Computed values

With r2SCAN, we obtain for CMgN2 (I-42d, tetragonal) a mean net atomic charge of Mg from Bader analysis of 1.74 e, a mean net atomic charge of C from Bader analysis of 1.80 e and a mean net atomic charge of N from Bader analysis of -1.77 e. With r2SCAN, we obtain for GaNiZr4 (I422, tetragonal) a mean net atomic charge of Zr from Bader analysis of 0.72 e, a mean net atomic charge of Ni from Bader analysis of -1.40 e and a mean net atomic charge of Ga from Bader analysis of -1.47 e. With r2SCAN, we obtain for Ir2Mg2RhY3Zn (Amm2, orthorhombic) a mean net atomic charge of Y from Bader analysis of 1.65 e, a mean net atomic charge of Mg from Bader analysis of 1.45 e, a mean net atomic charge of Rh from Bader analysis of -2.56 e, a mean net atomic charge of Ir from Bader analysis of -2.57 e and a mean net atomic charge of Zn from Bader analysis of -0.14 e. With r2SCAN, we obtain for ordered Ba0.25Sr0.75Pt2 (R3m, rhombohedral) a mean net atomic charge of Ba from Bader analysis of 1.22 e, a mean net atomic charge of Sr from Bader analysis of 1.39 e and a mean net atomic charge of Pt from Bader analysis of -0.67 e.